First-principles data

HSE06@PBE run on K2S (space group Fm-3m) finished: theoretical smallest direct gap = 3.612 eV
mBJ run on zinc-blende indium(III) phosphide finished: theoretical smallest direct gap = 1.613 eV; vs measured: band gap = 1.29 eV (298 K)